Computed values

Q: What does PBEsol give for a selenium-on-chlorine substitution in LiInAsCl [R3m] (1 in 7)?
A: The substitutional energy is 1.73 eV.

Q: What does PBEsol give for a zinc-on-aluminum substitution (site 2 of 5) in intermetallic WMoAl₁₀ [P312] (1 in 30)?
A: The substitutional energy is 0.60 eV.